Simulation summary

WC gives Li2Ga2S3O [Pc] (remark: doubtful) a direction-averaged hole mass m_h (harmonic mean) of 1.643 m_e.
PET-OMat-S+D3(BJ) (machine-learned potential) gives V_Se^{0} (2-fold site) in orthorhombic Sb2Se3 (40-atom supercell, Sb-rich conditions) a defect formation energy of 1.22 eV.
PBEsol gives GeO2(001) surface [I4_1/amd] (slab thickness = 9.1 Å) an average nearest-neighbor distance ⟨d_NN⟩ of 1.887 angstrom, a height difference between the highest and lowest nuclei in the film of 7.817 angstrom and a smallest interatomic separation of 1.868 angstrom.
MACE-MPA-0 (machine-learned potential) gives zinc-blende GaP [F-43m] a G_VRH of 41.22 GPa, a Hill-averaged Young's modulus of 105.6 GPa, a C11 of 120.6 GPa, a C12 of 60.00 GPa, a C44 of 50.63 GPa and a Voigt-Reuss-Hill Poisson ratio ν_VRH of 0.281. In experiments on it, the shear modulus is 56.5 GPa, the Young's modulus is 139 GPa (polycrystal, 298 K), the C11 is 141.2 GPa (zincblende, single crystal, 300 K, n-type, 1-8e16 cm-3), the C12 is 63 GPa (cubic, single crystal, 298 K), the C44 is 70.33 GPa (single crystal, 300 K) and the Poisson's ratio is 0.31 (single crystal).
PBEsol predicts that NbW3Ti2C6 [C2/m] has a min. optical phonon freq. at Γ (imag. as negative) of 101.9 cm⁻¹.
PBEsol predicts that Sb_Ge (site 1 of 3) in ordered Ge0.3Si0.7 [Cm] (1 of 9 replaced) has a lattice parameter along the a axis of 6.764 angstrom, a lattice parameter b of 3.913 angstrom, a lattice constant c of 16.11 angstrom, a doped-site bond distance d_avg, averaged over the 4 nearest neighbours of 2.586 angstrom and a relative change in mean atomic volume of 1.191 %.
PET-OMAD-S (machine-learned potential) predicts that V_Sn^{0} (next to 4 Ge) in SnGeSi [P3m1] (24-atom supercell, referenced to the pure elements) has a defect formation energy of 1.96 eV.
revPBE gives ordered Sc0.5Al0.5N(11-20) surface [P3m1] (slab thickness = 10.0 Å) a conduction band minimum below the vacuum level of 1.48 eV.
HSE06 gives P_Se (site 1 of 3) in InGa3Se3S [P3m1] (1 of 12 replaced) a theoretical largest E_g near the Fermi energy of 1.032 eV and a theoretical energy gap between occupied and unoccupied states of 0.000 eV.
PBEsol predicts that CuPt-ordered Ga0.5Al0.5As(11-20) surface [R3m] (slab thickness = 16.0 Å) has an average nearest-neighbor distance ⟨d_NN⟩ of 2.451 angstrom, a height difference between the highest and lowest nuclei in the film of 14.57 angstrom and a smallest interatomic separation of 2.428 angstrom.
HSE06@PBE predicts that InAlO3 [R32] has a theoretical bandgap of 4.17 eV.
PBEsol gives V_C^{0} in Nb2CN [P-3m1] (36-atom supercell at +2% equibiaxial strain parallel to (0001), pure elements as reservoirs) a defect formation energy of 1.43 eV.
PBEsol predicts that B substituting for C (site 2 of 2) in Zr4C3N [R-3m] (1 in 12) has a lattice parameter along the a axis of 3.292 angstrom, a lattice constant c of 32.21 angstrom, a doped-site bond distance d_avg, averaged over the 6 nearest neighbours of 2.356 angstrom and a relative change in mean atomic volume of 0.641 %.
PBEsol gives HfIrSi2 [Pmn2_1] (remark: doubtful: it includes the strain energy of another functional's geometry) a formation energy per atom of -0.70 eV atom⁻¹.
r²SCAN predicts that H_i^{0} in ordered Ga0.5Sc0.5N [P-4m2] (32-atom supercell, referenced to the pure elements) has a defect formation energy of 1.65 eV.
r²SCAN gives P_Te in SnGeSTe [R3m] (1 of 7 replaced) a lattice parameter along the a axis of 4.052 angstrom, a lattice constant c of 22.21 angstrom, a doped-site bond distance d_avg, averaged over the 3 nearest neighbours of 2.466 angstrom and a relative change in mean atomic volume of -2.095 %.